Simulation summary

orthorhombic (Pca2_1) Hf0.5Zr0.5O2(001) ferroelectric capacitor with O-terminated IrO2(100) electrodes at zero bias, 8 cation planes thick, ordered alloy, rutile IrO2 strained to fit the film, abrupt single-domain model, polarization counted from cubic fluorite, polarized from bottom to top, with one O vacancy in the outermost layer at the top interface, one per 79 Å², neutral cell, planes counted from the interface that the polarization points away from | r²SCAN+rVV10 (remark: not checked against measurements; the film became distorted at an interface) | average cation charge from Bader analysis in cation layer 7: 2.66 e | average cation charge from Bader analysis in cation layer 8: 2.61 e
Mg3Hg (space group P63/mmc), r2SCAN structure | HSE06 + Boltzmann transport with a constant mean free path (remark: the same calculation in r2SCAN missed its lab check; a component's sign depends on the scattering that is assumed) | ordinary low-field Hall coefficient RH for B ∥ a at 295 K (negative for electrons): -7.65 ×10⁻¹⁰ m³/C | low-field ordinary RH (295 K, H ∥ c): -0.497 ×10⁻¹⁰ m³/C | orientationally averaged weak-field ordinary Hall coefficient at 295 K: -5.26 ×10⁻¹⁰ m³/C
bare Cu(100), ordered monolayer of the alkyne C10H18 (R-C≡CH → RCC* + ½ H2, R = octyl), 3.94 molecules per nm², 1 per cell | rev-vdW-DF2 (remark: not checked against measurements) | ΔE_rxn per molecule (vs uncoated surface + gas, negative if favourable): -1.68 eV | areal reaction energy ΔE/A (uncoated surface and gas as reference, ΔE < 0 favorable): -6.6 eV/nm² | WF of the uncoated surface: 4.86 eV
Pt_Ti defect at a depth of 1.0 Å in Si-terminated C49-TiSi2(021), axes a < c < b | rev-vdW-DF2 (remark: this method missed its lab check on pure metals; the real surface would probably be partly covered by its own adatoms) | substitutional energy of Pt at the Ti site (μ_Pt and μ_Ti from the pure solids): 0.81 eV | segregation energy relative to the equivalent site 4.5 Å below the surface (negative if this site is favored): -1.60 eV
a 6-layer stack of MoSe2 in AbA BcB AbA BcB AbA BcB stacking, sites lettered from the bottom, anions in capitals | DFT-LDA (remark: not checked against measurements; the LDA lacks long-range dispersion) | layer-layer binding energy per vdW interface: 12.82 meV/Å^2
α-cristobalite SiO2(101) slab with single (Q3) silanols at a coverage of 4.9 nm⁻², C atom (in C2H6GaO3; bonded to 2 H, O and Ga) of the adsorbed product of the step O-GaMe2* + O3 → O-GaMe(CH2-OOOH)* (earlier: GaMe3 binds at O-H and loses Me as CH4), coverage = 0.61/nm2 | r²SCAN ΔSCF on r²SCAN+rVV10 geometries (remark: not checked against measurements; the product may have lower forms) | C 1s BE shift relative to C coordinated to 3 H and one Ga in trimethylgallium (TMG) vapor: 1.16 eV | initial-state part of the C 1s shift (relative to C bonded to 3 H and Ga in gaseous GaMe3): 1.96 eV | final-state (screening) part of the C 1s shift (relative to C bonded to 3 H and Ga in gaseous GaMe3): -0.80 eV
bare buckled-dimer Si(100)-p(2×2) surface, band of the rock of CH3 bonded to Si (mixed with the antisymmetric Si-C stretch of CH3 bonded to Si; the 2nd highest in wavenumber of 3 such; 2 modes per cell) at the reacting site after the step SiMe3(NMe2) → SiMe3* + NMe2*, 1.2 nm² per periodic cell | r²SCAN+rVV10 (remark: the product may have lower forms) | intensity-weighted band center in the harmonic approximation: 741 1/cm
wurtzite Al0.67Sc0.33N with Ga on 16.7% of the cation sites, (0001) film at +2% biaxial strain, one quasi-random Al24Sc16Ga8N48 cell, uniform polarization reversal through the layered hexagonal structure | HSE06 on r²SCAN+rVV10 geometries | theoretical bandgap (at the transition state): 2.72 eV
gas-phase ion-pair formation e⁻ + SiH2(OEt)2 → SiH(OEt)2⁺ + H⁻ + e⁻ | r²SCAN-D4//ωB97X-D3(BJ) (remark: not checked against measurements) | 0 K thermochemical limit for the reaction: 9.43 eV
antipolar Pbca-ZrO2 with 18.8% of the host cations replaced by yttrium and 4.69% of the oxygen sites left vacant to compensate, cell and ions relaxed to zero stress, single Zr26Y6O61 SQS cell | r²SCAN+rVV10 (remark: the antipolar phase is strongly distorted; a more distorted form of the stress-free antipolar phase is lower) | effective coordination number of Y: 6.8 | mean bond length around Y: 2.297 angstrom | effective coordination number of Zr: 6.6 | mean bond length around Zr: 2.142 angstrom | effective coordination number of O: 3.4 | mean bond length around O: 2.163 angstrom
the aqueous oxidation of the Si-Si bond of Si(GeH3)(SiH3)(OH)-SiH3 (a cluster model of SiGe) by peracetic acid, 3 further explicit waters, etchant at 1 mol/L, an alternative to the lowest path found, multistep oxidation | r²SCAN-D4/SMD//B3LYP-D4 (remark: this method missed its lab check) | overall free-energy barrier ΔG‡ (25 °C, largest climb from the reactants or any earlier minimum): 66.4 kJ/mol
gaseous WCl4Br, name: bromotetrachlorotungsten | binary-encounter-Bethe (BEB) theory on Hartree-Fock orbitals with an ωB97M-V threshold (remark: not checked against measurements; its ionization threshold is unsure; Hartree-Fock's electronic state may differ from DFT's) | maximum total electron ionization cross section σ_max: 19.3 Å² | electron energy at the peak of the ionisation cross section: 72 eV